When C5H5BrCuN3O2 in P21/c, #14 is calculated with r2SCAN+rVV10, the electron density of states mass is 19 m_e, the effective density of conduction states at 300 K is 2.1e+21 per cm³, the distance to the next conduction band is 0.00 eV, the hole mass is 2.4 m_e, the hole density of states mass is 3.4 m_e and the effective density of valence states at 300 K is 1.6e+20 per cm³.
We ran r2SCAN+rVV10 on Cu2C4N2H3SCl in P-1, #2 and found that its mean Bader basin volume (Cu) is 13.6 Å³, its mean Bader basin volume (C) is 9.3 Å³, its mean Bader basin volume (N) is 12.1 Å³, its mean Bader basin volume (H) is 5.7 Å³, its mean Bader basin volume (S) is 18.5 Å³ and its mean Bader basin volume (Cl) is 28.4 Å³.